underdense amorphous InGaZnO4 of density 4.75 g/cm³, In atom (bonded to 4 O; 3.19 Å from the defect) at an O vacancy (charge 0; the missing O was bonded to 1 In and 1 Ga; nearest metals In at 1.6 Å, Ga at 1.6 Å, In at 3.2 Å, Zn at 3.6 Å and Ga at 3.8 Å); DFT-r2SCAN (remark: such values missed their lab check, which had only other elements; a learned potential made the glass; the sign means little, as η is near 1); ¹¹⁵In C_Q -198 MHz; electric field gradient asymmetry parameter 0.94